Simulation summary

Formula & Symmetry & System & Functional & Remark & Result \\
\hline
gaseous Ru(allyl)(CO)3⁻ & - & anion of: (allyl)tricarbonylruthenium & ωB97M-V//ωB97X-D3(BJ) & - & ground-state spin multiplicity 1 \\
amorphous Al2O3 between TiN(001) electrodes with 5.2 more O per nm² & - & Y on Al's site (3.6 Å into the amorphous Al2O3 from the electrode's outer plane; nearest its centre are Y at 0.0 Å, O at 2.2 Å and O at 2.3 Å) in a stack & PBEsol on r2SCAN geometries & atoms' shifts narrowly missed their lab check; one small model of the interface; the stack has a lower, rebuilt form; includes a wider rearrangement of the stack; atoms move off their sites & initial-state Al 2p binding-energy shift caused by the defect (one atom 3.4 Å from the defect's centre) 0.02 eV; initial-state Al 2p binding-energy shift caused by the defect (one atom 3.5 Å from the defect's centre, the lower in value of 2 sorts there) -0.10 eV; initial-state Al 2p binding-energy shift caused by the defect (one atom 3.5 Å from the defect's centre, the higher in value of 2 sorts there) 0.68 eV \\
wurtzite AlN alloyed with Ca and Ge at 8.33% and 8.33% of the cation sites, respectively & - & stress-free, one quasi-random Al40Ca4Ge4N48 cell, single domain & DFT-HSE06 & not checked against measurements & piezoelectric constant e33 1.44 C/m²; piezoelectric constant e31 -0.54 C/m²; piezoelectric constant e15 -0.37 C/m²; piezoelectric constant e31,f of a clamped film -1.02 C/m² \\
InGaZnO4 & P2/m & N on O's site next to N on O's site, Ga and Zn ordered in rows, charge +3, C1 symmetry & RPBE at r2SCAN's lattice & further local modes may be missing & bond length N-N (at the defect) 1.186 Å \\
gaseous Zr(MeCp)2⁻ & - & quartet, anion of: bis(methylcyclopentadienyl)zirconium & ωB97X-D3(BJ) & - & shortest Zr-C distance (center to ligand) 2.452 Å; longest Zr-C distance (center to ligand) 2.512 Å; MeCp-Zr-MeCp angle 147 degrees \\
rutile TiO2 & P42/mnm & Ag on Ti's site, net spin 1 μB at charge -2 and 0 μB at charge -3 & HISS & depends on the cell's size & mass-weighted displacement ΔQ between the charge states (-2/-3) 1.74 amu^½ Å; largest displacement of an atom between the charge states (-2/-3) 0.18 Å \\
electron-induced loss of a singly charged hydrogen cation from gas-phase SiHBrI$_2$ leaving neutral SiBrI$_2$ and 2 free electrons & - & - & CCSD(T)//ωB97X-D3(BJ) & not checked against measurements & thermochemical threshold energy at 0 K 17.21 eV \\
c-BN & - & H$_{i}$ defect, neutral, 1 unpaired electron, 1e20 defects/cm³ & HSE06 (partly with r2SCAN force constants) + T-matrix and Boltzmann transport & the same calculation in r2SCAN missed its lab check; leaves out scattering by the defect's spin or reorientation; from a small supercell, whose images affect the defect strongly & mean phonon-defect scattering rate from the force-constant change alone (3 THz) 0.045 ns⁻¹; mean phonon-defect scattering rate from the force-constant change alone (4 THz) 0.15 ns⁻¹; mean phonon-defect scattering rate from the force-constant change alone (6 THz) 0.98 ns⁻¹; mean phonon-defect scattering rate from the force-constant change alone (8 THz) 4.6 ns⁻¹; mean phonon-defect scattering rate from the force-constant change alone (12 THz) 91 ns⁻¹; mean phonon-defect scattering rate from the force-constant change alone (16 THz) 74 ns⁻¹ \\
wurtzite ZnO with uncompensated vacancies on 2.08% of the O sites & - & stress-free, Zn48O47 cell, single domain & r2SCAN+rVV10 & not checked against measurements & elastic constant C11 204 GPa; elastic constant C12 126 GPa; elastic constant C13 111 GPa; elastic constant C33 217 GPa; elastic constant C44 37 GPa \\
bare (-111) surface of the monoclinic polymorph of HfO$_2$ & - & ordered monolayer of the phosphonic acid C11H26NO3P (R-PO(OH)2 → RPO3H* + H*, R = 11-aminoundecyl, H* on a surface anion), 4.58 molecules per nm², 2 per cell & rev-vdW-DF2 & this kind of calculation missed its lab check; such tilts were far too large; a proton has passed between the heads, so the equation gives their average form & mean tilt of the tails from the surface normal 35.5 degrees \\
AsH⁻ formation through loss of neutral OH in DEA to gaseous AsH(OH) & - & - & ωB97M-V//ωB97X-D3(BJ) & not checked against measurements & thermochemical threshold energy at 0 K 2.22 eV \\
Mo(110) with half a monolayer of O adsorbed at three-fold hollows in a (2×1) pattern & - & S atom (in CH3O3S; bonded to 3 O and C) of reacted MeSO3H (split into CH3O3S (on Mo) and H (on O)), coverage 0.89 per nm² & PBEsol ΔSCF on r2SCAN+rVV10 geometries & its lab check passed, but had no case like this; other products may be lower & core-level S 2p3/2 binding energy (from the Fermi level, calibrated to one measured line) 168.30 eV \\
methylated amorphous SiO$_2$ as a model for SiOCH, with 2.8 Si–CH$_3$ nm⁻² and 1.4 OH nm⁻² & - & reaction O-H* + SiMe3(NEt2) → O-SiMe3* + HNEt2 (SiMe3(NEt2) = (diethylamino)trimethylsilane), 1.45 nm² cell, gas at 10 Pa & transition-state theory on HSE06-D3(BJ)//r2SCAN+rVV10 & r2SCAN+rVV10 missed its lab check on sticking probabilities; one patch of a glass that a learned potential made; the slab may have a lower form & Arrhenius activation energy of the reaction from the adsorbed state (250 °C) 0.59 eV; log10 of the rate constant of the reaction from the adsorbed state in s⁻¹ (250 °C) 6.0; log10 of the reverse rate constant in s⁻¹ (250 °C) -0.7; log10 of the reaction probability per collision (250 °C) -4.9 \\
surface-bound PH$_3$ on PtSi (011) in the b < a < c axis setting, Si-terminated & - & - & r2SCAN+rVV10//rev-vdW-DF2 & the same calculation in rev-vdW-DF2 missed its lab check & adsorption energy (negative if bound) -1.00 eV \\
Ru adatom on Ru(10-10) & - & - & RPBE & the same calculation in r2SCAN+rVV10 missed its lab check on barriers; the program warned about an electronic state; functionals disagree on its spin; the slab's magnetism may be an artefact & barrier for exchange with a surface atom 1.676 eV \\
iodine adatom on the aluminum-terminated Al$_3$Ti(110) surface & - & - & rev-vdW-DF2 & - & shortest bond from adsorbate I to surface Al 2.79 Å \\